First-principles data

ScAgAu [I4mm]
functional: BEEF-vdW
D(E) averaged from about 0.2 eV below to about 0.2 eV above E_F: 0.408 states/eV per atom
mean magnitude of the group velocity on the Fermi surface: 5.157 10⁵ m/s
Hill-averaged shear modulus G_H: 39.09 GPa
E_VRH: 102.6 GPa
C11: 114.5 GPa
C12: 89.05 GPa